Computed values

According to rev-vdW-DF2, the dissociation of adsorbed Si2H6 into adsorbed SiH3SiH2 and H on Cl-precovered Mo(110) (8.9 Cl atoms per nm²) (A = 1.12 nm²) (remark: this method missed its lab check on clean surfaces' barriers; the layer rearranges into a higher form than its reference, and a lower one may exist; an adsorbed state may be short-lived; the barrier may be far too high, as the top wasn't joined to the reactant; getting through the layer probably has a higher barrier; no saddle, as the path falls straight to the products) has an energy of the proposed path's top above the separately adsorbed products of 0.61 eV.